Computed values

DFT-r2SCAN gives the Fe–N complex (Fe_{Ga}–N_{i}) in gallium nitride GaN (charge 0, Cs symmetry, atom: the defect's N, with 1 N, 1 Fe and 1 Ga as neighbours) an on-site force constant (stiffest axis, with all other atoms held) of 55.5 eV/Å², an on-site force constant (middle axis, with all other atoms held) of 27.3 eV/Å² and an on-site force constant (softest axis, with all other atoms held) of 2.79 eV/Å².